Calculated properties

HLE16 run on Sr2Y2AgAuSe2Te4 (Amm2) finished: hole mass (harmonic mean over directions) = 0.508 m_e
PET-MAD-S 1.6+D3(BJ) (machine-learned potential) run on CdHgZn2S4 (R3m) finished: volume = 22 Å³ per atom
LDA run on LaSc2Cu (P4mm) finished: elastic constant C13 = 52.00 GPa, elastic constant C33 = 68.46 GPa, elastic constant C44 = 27.29 GPa, Poisson's ratio (Hill average) = 0.334, longitudinal speed of sound in a polycrystal = 4.012 km/s, transverse speed of sound in a polycrystal = 2.003 km/s
PBEsol run on Pd2In3 (P-3m1), -2.4% biaxial strain in the (0001) plane, other dimensions held (remark: doubtful: the k-mesh, or the interpolation on it, may be too coarse; without LO-TO splitting) finished: highest zone-center phonon frequency = 201 cm⁻¹
PBEsol run on LaAgCdAs2 (P3m1) finished: formation energy = -0.7 eV per atom
PET-OMAD-S (machine-learned potential) run on AgCuZnSiSe4 (I-4) (remark: without LO-TO splitting) finished: highest zone-center phonon frequency = 392 cm⁻¹
r2SCAN run on GdRbO2 (R-3m) finished: formation energy = -2.6 eV per atom
r2SCAN run on TiCo2Al2 (I4/mmm), pressure: 4 GPa (remark: doubtful) finished: volume = 13 Å³ per atom
PBEsol run on Mg3Ru (P63/mmc) finished: formation energy = 0.1 eV per atom
r2SCAN run on SrRhSn (P4/nmm), +1% axial strain in the [110] direction (remark: without LO-TO splitting) finished: highest zone-center phonon frequency = 185 cm⁻¹
r2SCAN run on Fe2CoSi (C2/m) finished: lattice constant a = 4.909 Å, lattice constant b = 4.909 Å, lattice constant c = 3.720 Å, density = 7.363 g/cm³, mean distance to the nearest neighbour = 2.454 Å, mean distance from Si to its 12 nearest neighbours = 2.514 Å
HISS+SOC run on WPt2 (I4/mmm) finished: volume = 15 Å³ per atom
r2SCAN run on Ga2Al3P3As2 (R3m), +0.5% biaxial strain in the (0001) plane finished: static dielectric constant = 11
HSE06 run on BaCuBSe3 (C2/m), pressure: 6 GPa finished: lowest optical phonon at the zone centre (negative if imaginary) = -39.44 cm⁻¹
r2SCAN run on PdPtIn2 (Fm-3m) finished: density of states within about 0.2 eV of the Fermi level = 0.314 states/eV per atom, mean Fermi velocity = 11.16 10⁵ m/s
MACE-MPA-0 (machine-learned potential) run on ZrGa2 (P6/mmm), +1.5% [0001]/[11-20] shear strain (remark: without LO-TO splitting) finished: highest zone-center phonon frequency = 292 cm⁻¹
AFQMC run on B3AsPSb (Cm) finished: cohesive energy = 4.617 eV/atom
PBEsol run on Hf2MoPt (Fm-3m) finished: volume = 17 Å³ per atom
HSE06 run on Na3LiBe2S4 (Cm) (remark: doubtful: it includes the strain energy of another functional's geometry) finished: energy of mixing from Na2BeS2 and Li2BeS2 in the Ibam structure = 15.26 meV/atom
PET-MAD-S 1.6 (machine-learned potential) run on Ag2AlAsS4 (P1) finished: shear modulus (Hill average) = 13.01 GPa, Young's modulus (Hill average) = 35.23 GPa, Poisson's ratio (Hill average) = 0.353, longitudinal speed of sound in a polycrystal = 3.698 km/s, transverse speed of sound in a polycrystal = 1.760 km/s, elastic Debye temperature = 210.3 K
r2SCAN run on La2BiO2 (I4/mmm), -1.6% biaxial strain in the (001) plane (remark: without LO-TO splitting) finished: highest zone-center phonon frequency = 450 cm⁻¹
r2SCAN run on Sn3AsO4F3 (R3) (remark: doubtful: two programs disagree under PBEsol) finished: hole mass (harmonic mean over directions) = 4.358 m_e
PET-OMAD-S (machine-learned potential) run on stannite-type CZTSe, (110) plane strained biaxially by +1% finished: energy relative to the unstrained cell = 1.575 meV/atom, mean in-plane stress, positive in tension = 1.089 GPa
LDA run on Fe3CoMn2 (P4/mmm) finished: density of states within about 0.2 eV of the Fermi level = 1.566 states/eV per atom, largest spin moment on one atom = 0.000 μB
MACE-MPA-0+D3(BJ) (machine-learned potential) run on InAlGa2O6 (Cm) finished: lowest optical phonon at the zone centre (negative if imaginary) = 96.46 cm⁻¹
r2SCAN+D4 run on CsGaSe2 (C2/c) finished: mean electron effective mass = 0.67 electron masses
LDA run on Hg4SSeTe2 (I-42m) finished: volume = 30 Å³ per atom
MACE-MPA-0 (machine-learned potential) run on Ca4YScTe6 (C2/m) finished: bulk modulus = 40 GPa
optB88-vdW run on TaMnIr2 (P4/mmm) finished: net magnetic moment = 0.4 μB per atom
HSE06 run on RbAlBiH (P3m1) finished: calculated band gap = 1.2 eV
HSE06 run on NbRuSi (P4/nmm) finished: bulk modulus = 206 GPa
PBEsol run on CoCu5 (P4/mmm), +0.75% axial strain in the [001] direction finished: volume = 11 Å³ per atom